Computed values

formula; space group; system; method; remark; result
Mn2Pd4InSn; R-3m; neutral Sn-on-Pd antisite (next to 1 In, 4 Mn and 3 Sn), 32-atom cell; SCAN+rVV10; -; "density of states within about 0.4 eV of the Fermi level 0.373 states/eV per atom; spin polarisation near the Fermi level -20.65 %; net spin moment of the cell 34.37 μB; largest spin moment on one atom 4.132 μB"
triclinic Al₃Ba₂; P1̄; neutral point defect V_{Al} (site 1 of 2), cell size N_atoms = 30; r²SCAN+SOC; -; density of states within about 0.4 eV of the Fermi level 0.561 states/eV per atom
trigonal InIr₂O₆; P3̄1m; neutral point defect V_{O}, cell size N_atoms = 27; HSE06; -; "density of states within about 0.4 eV of the Fermi level 0.118 states/eV per atom; spin polarisation near the Fermi level -39.74 %; net spin moment of the cell 3 μB; largest spin moment on one atom 0.540 μB"
La2Fe2GeSi; P4mm; neutral Fe interstitial, 24-atom cell; r2SCAN; -; density of states within about 0.4 eV of the Fermi level 0.795 states/eV per atom
BaGa4Al3; P4/mmm; Zn substituting for Al (8-fold site), 1 in 12; PBEsol; -; density of states within about 0.4 eV of the Fermi level 0.286 states/eV per atom
Yb5Sn3; I4/mcm; -; r2SCAN; doubtful; density of states within about 0.4 eV of the Fermi level 9.114 states/eV per atom
trigonal C₃In₂N₃Zr₈; P3̄m1; neutral point defect Zr_{In}, cell size N_atoms = 48; HSE06; -; density of states within about 0.4 eV of the Fermi level 0.273 states/eV per atom
cubic Cu; Fm3̄m; point defect Co_{Cu}, doped with 3.7% cobalt; r2SCAN; doubtful: the k-mesh, or the interpolation on it, may be too coarse; density of states within about 0.4 eV of the Fermi level 0.304 states/eV per atom
rhombohedral CHf₈N₄; R3̄m; -; OFR2; -; density of states within about 0.4 eV of the Fermi level 0.432 states/eV per atom
orthorhombic AsTe₃Y₄; Cmmm; point defect Ga_{As}, 1/4 substitution; PBEsol; -; density of states within about 0.4 eV of the Fermi level 0.418 states/eV per atom
trigonal CHf₆O₂; P3̄1m; -; LDA; -; density of states within about 0.4 eV of the Fermi level 0.746 states/eV per atom
Mg3Zr; P63/mmc; neutral Mg vacancy, 24-atom cell; HSE06; -; density of states within about 0.4 eV of the Fermi level 0.546 states/eV per atom
Hf3Nb6Al5Hg; Amm2; middle pair; HSE06; -; density of states within about 0.4 eV of the Fermi level 0.512 states/eV per atom
tetragonal Ni₂PdPtSi₂; P4mm; point defect Cu_{Ni}, 1/8 substitution; HSE06; -; density of states within about 0.4 eV of the Fermi level 0.195 states/eV per atom
WNbS4; P-6m2; Re substituting for Nb, 1 in 4; GFN1-xTB (tight binding); doubtful: it relaxed to a cell whose proportions differ from the given one's by over 8%; density of states within about 0.4 eV of the Fermi level 0.365 states/eV per atom
orthorhombic AlLa₄Sn₃; Pmm2; neutral point defect V_{La} (next to 7 Sn), cell size N_atoms = 32; HSE06; -; density of states within about 0.4 eV of the Fermi level 0.652 states/eV per atom
half-Heusler MgNiSb; -; point defect Cd_{Mg}, doped with 12.5% cadmium; SG4; -; density of states within about 0.4 eV of the Fermi level 0.459 states/eV per atom
monoclinic Ir₂MgRu₂Sc₃Zn₄; Cm; -; PBEsol; -; "density of states within about 0.4 eV of the Fermi level 0.468 states/eV per atom; energy of mixing from Mg2RuIrZn2 and Sc2RuIrZn2 in the Amm2 structure -26.92 meV/atom"
rhombohedral Ag₃Mg₂Sc₂; R3̄m; -; r²SCAN-L; -; density of states within about 0.4 eV of the Fermi level 0.610 states/eV per atom
Sc3Hf2Sb3; P63/mcm; Bi substituting for Sb, 1 in 12; r2SCAN; -; density of states within about 0.4 eV of the Fermi level 0.595 states/eV per atom
monoclinic C₅Hf₂Nb₃; C2/m; point defect Ta_{Nb} (site 1 of 2), 1/9 substitution; r²SCAN+SOC; -; density of states within about 0.4 eV of the Fermi level 0.277 states/eV per atom
Sc3Rh2In3; P-62m; -; r²SCAN+SOC; -; density of states within about 0.4 eV of the Fermi level 0.582 states/eV per atom
tetragonal Co₁₄IrNi; P4/mmm; point defect Ga_{Co} (site 5 of 5), 1/28 substitution; r²SCAN+rVV10; -; "density of states within about 0.4 eV of the Fermi level 0.794 states/eV per atom; spin polarisation near the Fermi level -64.97 %; largest spin moment on one atom 2.001 μB"
orthorhombic Co₅Ge; Cmmm; neutral point defect V_{Co} (site 3 of 3), cell size N_atoms = 36; HSE12; doubtful: the cells may be in different spin or electronic states, so their differences needn't come from the stated change; "density of states within about 0.4 eV of the Fermi level 0.147 states/eV per atom; spin polarisation near the Fermi level 59.32 %; net spin moment of the cell 52.9 μB; largest spin moment on one atom 2.291 μB"